We ran DFT-r2SCAN on a (010)-oriented surface of As1 Ge16 Mo1 Si31 Sn15 (P1, no. 1) and found that its surface energy is 0.95 J m⁻². When the (11-21) surface of Ni2Ge (P-62m) is calculated with RPBE, the H adsorption energy (RPBE) is -0.44 eV, the S adsorption energy (RPBE) is -1.37 eV and the ΔE_H* − ΔE_S* (RPBE) is 0.93 eV. When Cu2 La3 N4 Sr1 (Amm2, no. 38) (face: (0 1 0)) is calculated with DFT-r2SCAN, the E_surf of the energetically most favourable (010) termination is 0.75 J m⁻² and the work function of the most stable (010) termination is 1.88 eV. We ran r2SCAN+rVV10 on Cu3 Sb1 Te4 (I4̄2m, no. 121) and found that its E_f is -0.06 eV atom⁻¹. When sinhalite (MgAlBO₄) is calculated with DFT-r2SCAN, the K_0 is 180 GPa. When ScZr5Ru8Bi2 (P4/mmm) is calculated with r2SCAN+rVV10, the net spin moment is 0.00 μB/atom. We ran DFT-HSE06 on scandium orthoborate (C2/c, no. 15) and found that its computed minimum direct band gap is 6.29 eV, its crystal density is 3.65 g/cm^3 and its formation energy with respect to competing phases is 19 meV per atom. Experimentally, ScBO3 (calcite type, R-3c) has a density of 3.45 g/cm³. When a (102)-oriented surface of Ir8 Li3 Si8 Ta5 Ti3 (Amm2, no. 38) is calculated with DFT-r2SCAN (remark: may be polar), the surface energy is 2.05 J m⁻².